Computed values

bare W(110) surface relative to amorphous HfO$_{2}$ with 6.7 OH nm⁻², initial uptake of MoO2Cl2 after the inhibitor acetylacetone (enol) (100 Pa; a layer with a one-molecule gap in each cell wherever it stays), under 10 Pa of precursor by transition-state theory on optB88-vdW//r2SCAN+rVV10 (no better than guessing on published processes) (remark: r2SCAN+rVV10 missed its lab check on sticking probabilities; first steps on ideal surfaces, not a film's selectivity; one patch of a glass that a learned potential made; this approach missed its lab check on selectivity; uptake on HfO2 is rough; uptake on W(110) may be too high) → log10 of the ratio of the uptake rate on W(110) to that on HfO$_{2}$ at 250 °C 0.0
amorphous TiO2 with 4.1 OH per nm², MoO2Cl2 adsorbed on a full inhibitor layer of 3-hexyne (bound by hexyne + H* → C6H11*; 2.7 per nm²), less one molecule per cell,, 1.46 nm² cell by r2SCAN+rVV10 (remark: not checked against measurements; includes a rearrangement of the surface; one patch of a glass that a learned potential made) → molecular ΔE$_{ads}$ (negative for binding) -1.03 eV
aqueous cleavage of the Si-O bond of Si(OH)2-O in the ring Si(OH)2O(SiH2O)3 (a cluster model of SiO2) by H3PO4, 3 additional explicit water molecules, 1 M etchant, associative mechanism by LC-ωPBE-D3(BJ)/SMD//B3LYP-D4 (remark: this method missed its lab check) → Gibbs free energy of the reactant complex relative to the separated reactants at 25 °C 23.6 kJ mol⁻¹, Gibbs free energy change at 25 °C from the separated reactants to transition state 1 (Si-O bond-forming step) 59.4 kJ mol⁻¹, free energy of intermediate 1 (adduct) at 25 °C with respect to the separated reactants 49.1 kJ mol⁻¹, ΔG‡(TS2, H transfer) measured from the separated reactants at 25 °C 68.2 kJ mol⁻¹, ΔG(separated reactants → adduct Int2) at 25 °C 58.9 kJ mol⁻¹, G(product complex) − G(separated reactants) at 25 °C 25.3 kJ mol⁻¹
atomic Cl on the H-terminated Ge(111) surface, with every outermost Ge atom capped by one H, coverage 0.80 per nm², reacted: HCl (with H from the surface, unbound) by ωB97M-V//r2SCAN+rVV10 (remark: not checked against measurements; other products may be lower) → reaction energy for chemisorption from the gas, with reaction at the surface (negative = exothermic) -1.37 eV
gaseous W(C2H4)(CO)4, name: tetracarbonyl(ethylene)tungsten by ωB97X-D3(BJ) → E$_{ZPE}$ 2.366 eV
aqueous cleavage of the Si-O bond of Si(OH)2(O⁻)-OSiH3 (a cluster model of SiO2 in an alkali) by HF2⁻, 3 additional explicit water molecules, 1 M etchant, associative mechanism by ωB97M-V/SMD//B3LYP-D4 (remark: this method missed its lab check; the change with temperature is unreliable; continuum solvation is poor at so high a charge) → activation free energy at 80 °C (largest rise from the reactants or any earlier minimum) 57.4 kJ mol⁻¹, log10 of the per-bond transition state theory rate in s⁻¹ at 80 °C in 1 M etchant 4.4
Si(001)-(2×1):H surface, apart from the reacting sites, reaction Si3H8(g) → Si2H5* + SiH3* (dissociative adsorption) at the two atoms of one dimer (bare Ge and bare Ge), cell cross-section 2.36 nm² parallel to the surface by HSE06-D3(BJ)//r2SCAN+rVV10 (remark: not checked against measurements) → adsorption energy prior to reaction, negative for binding -0.78 eV, energy of reaction, from isolated reactants to product -2.57 eV
second transition state in the aqueous cleavage of the Si-N bond of Si(NH2)2-NH in the ring Si(NH2)2NH(SiH2NH) (a cluster model of silicon nitride) by water (helped by H3PO4), 3 further explicit waters, etchant at 1 mol/L, associative path; at this point: 2 H transfers by ωB97M-V/SMD//B3LYP-D4 → Si–N(leaving group) Wiberg bond index 0.56, IAO charge on the central Si atom 1.72 e, IAO charge q(N) of the leaving atom -1.12 e
amorphous In-Ga-Zn oxide (In:Ga:Zn = 2:1:1), In atom (bonded to 6 O at 2.07 to 2.42 Å), defect-free, quenched sample 6 by r2SCAN meta-GGA (remark: such values missed their lab check, which had only other elements; a learned potential made the glass) → ¹¹⁵In NMR quadrupolar coupling parameter C_Q 309 MHz, quadrupole asymmetry parameter η 0.35
BN (space group F$\bar{4}$3m), Al-for-B substitution (Al$_{B}$) by r2SCAN meta-GGA → d$_{NN}$(Al–N) at q = 0 1.73 Å, distance of the Al atom from the lattice site, charge 0 0.00 Å
bare Cu(111), surface Cu atom (bonded to 9 Cu, and to 2 F of the adsorbate; 0.1 Å above the adsorbate-free surface's top heavy atom) beside reacted F2 (split into 2 × F (on Cu)), coverage 1.14 per nm² by r2SCAN ΔSCF on r2SCAN+rVV10 geometries (remark: its lab check passed, but had no case like this; other products may be lower) → Cu 2p3/2 binding energy (referenced to the Fermi level, calibrated to one measured line) 932.17 eV, E$_{B}$(Cu 2p3/2) − E$_{B}$(substrate Cu 2p3/2) -0.63 eV, Cu 2p3/2 BE shift from the substrate line (initial-state part only) -0.77 eV, Cu 2p3/2 final-state shift vs. the substrate line 0.14 eV
ring-opening reaction of cyclo[CCCCHCHCH]* to adsorbed CCHCHCHCC over Ru(10$\bar{1}$5) by rev-vdW-DF2 (remark: this method missed its lab check; no saddle, as the path falls straight to the products) → activation energy along the proposed path, from the adsorbed reactant 0.50 eV
dissociative electron attachment to gas-phase MgFCl yielding MgF⁻ + Cl by r2SCAN-D4//ωB97X-D3(BJ) (remark: not checked against measurements) → 0 K thermochemical limit for the reaction 3.46 eV
β-Si$_{3}$N$_{4}$(0001) surface terminated with 6.0 OH nm⁻² and 6.0 NH nm⁻², reaction O-[C4H12NSi]* + HfCl4 → O-HfCl3* + [C4H12NSi]Cl at a full inhibitor layer of bis(dimethylamino)dimethylsilane (bound by SiMe2(NMe2)2 + H* → SiC4H12N* + C2H7N; 2.0 per nm²), less one molecule per cell,, at a gas pressure of 10 Pa, in a 1.50 nm² simulation cell by transition-state theory on optB88-vdW//r2SCAN+rVV10 (remark: not checked against measurements; the slab has a lower form; with estimated vibrations) → log₁₀ of the net reaction rate per surface site (s⁻¹) at 150 °C, side reactions ignored -30.9, log₁₀ of the net reaction rate per surface site (s⁻¹) at 250 °C, side reactions ignored -22.5, log₁₀ of the net reaction rate per surface site (s⁻¹) at 350 °C, side reactions ignored -17.1
gaseous Al(hfac)(CH3)2, 10 Pa in 100 Pa of N2, hfac: hexafluoroacetylacetonate by unimolecular rate theory on ωB97M(2)//PBE0-D3(BJ) (remark: the same calculation in ωB97M-V missed its lab check on main-group rates; faster routes may be missing) → log10 of the upper-bound overall first-order rate of one-step unimolecular decomposition in s⁻¹ at 100 °C -18.7, log10 of the upper-bound overall first-order rate of one-step unimolecular decomposition in s⁻¹ at 200 °C -10.9, log10 of the upper-bound overall first-order rate of one-step unimolecular decomposition in s⁻¹ at 300 °C -5.8, log10 of the upper-bound overall first-order rate of one-step unimolecular decomposition in s⁻¹ at 400 °C -2.2, lower-limit temperature for total one-step unimolecular decomposition at 0.01 s⁻¹ 410 °C
YPtAs (space group P6$_{3}$/mmc), r2SCAN lattice parameters and atomic positions by r2SCAN + spin-orbit coupling + Boltzmann transport with a constant mean free path (remark: the same calculation in r2SCAN missed its lab check; so anisotropic that a polycrystal's value can lie far from the mean) → ordinary Hall effect (OHE) coefficient in a weak a-axis magnetic field at 295 K (negative for electrons) -8.88 ×10⁻¹⁰ m³/C, weak-field ordinary Hall constant at 295 K for a c-axis field (positive if hole-like) 22.6 ×10⁻¹⁰ m³/C, directional mean of the ordinary Hall coefficient for ω$_{cτ}$ ≪ 1 at 295 K (R$_{H}$ < 0 for electrons) 1.60 ×10⁻¹⁰ m³/C
polar orthorhombic (Pca21) Hf$_{0.5}$Zr$_{0.5}$O$_{2}$ with Ge on 6.25% of the cation sites, (001) film, ε$_{xx}$ = ε$_{yy}$ = +2%, single SQS cell (Hf$_{15}$Zr$_{15}$Ge$_{2}$O$_{64}$) by r2SCAN+rVV10 (remark: not checked against measurements) → a-axis lattice constant 5.383 Å, b 5.118 Å, cell parameter c 4.997 Å
bixbyite In$_{2}$O$_{3}$, S-for-O substitution (S$_{O}$), charge 0, atom: O with 4 In at 2.15 to 2.23 Å, 2.9 Å from the defect by r2SCAN ΔSCF (remark: such values missed their lab check) → O 1s binding energy shift with respect to the pristine bulk -0.23 eV, initial-state term of ΔE$_{B}$(O 1s) (defective minus perfect crystal) -0.17 eV, screening contribution to the O 1s binding-energy shift with respect to the pristine crystal -0.06 eV
rutile MgF2 (space group P42/mnm), O on F's site by r2SCAN with HSE06 band edges (remark: this method missed its lab check) → lowest value of q among the stable charge states -1 e
fcc Cu(111) leads across roughly 10 Å of liquid-quenched W$_{2}$B, lowest-energy sample out of 3 small ones, listed bottom-up, close-packed directions aligned, the two leads aligned by GGA-PBEsol (remark: the same calculation in r2SCAN missed its lab check; a learned potential made the glass; the film has reacted with the leads) → minimum rigid work of separation over all cuts 3.24 J/m2, relaxed work of separation at the weakest rigid cut 3.20 J/m2, unrelaxed work of separation of the lower Cu/W$_{2}$B interface 4.06 J/m2, rigid work of adhesion of the W$_{2}$B/top Cu interface 3.88 J/m2
the reaction 3/2 NiAl(s) + Ni(EtCp)2(g) → 1/2 Ni5Al3(s) + 19/2 C(s) + 9/2 CH4(g) by RPBE//rev-vdW-DF2 (remark: this method missed its lab check, putting depositions too far uphill) → ΔE$_{elec}$ of reaction -5.11 eV, Gibbs reaction energy at 200 °C, all gases at 1 bar each -7.14 eV, Gibbs reaction energy at 300 °C, all gases at 1 bar each -7.51 eV, Gibbs reaction energy at 400 °C, all gases at 1 bar each -7.86 eV
isolated N atom on free-standing pristine single-layer 1H-MoS$_{2}$ by r2SCAN+rVV10 (remark: barely checked against measurements; a lower state that displaces an atom of the sheet isn't counted) → atomic binding energy at the strongest binding site (free-atom reference, exothermic positive) 1.11 eV, energy relative to ½ N2 (at its deepest site) 3.66 eV
O vacancy near the interface of the (001) face of monoclinic HfO$_{2}$ on amorphous SiO$_{2}$, 1.5 Å into the monoclinic HfO2 from interface 1, total charge 0, reaction: the O vacancy + H2 → 2 H on its cations by r2SCAN+rVV10 (remark: one path at one site in one model; the H2 is bound to the site; a doubtful saddle; no saddle lies above both ends; not checked against measurements) → E$_{TS}$ relative to neutral site + H$_{2}$(g) -0.27 eV
the reaction BH2* → BH* + H* on Rh(211) by RPBE//rev-vdW-DF2 (remark: not checked against measurements) → reaction energy with each species adsorbed separately -0.35 eV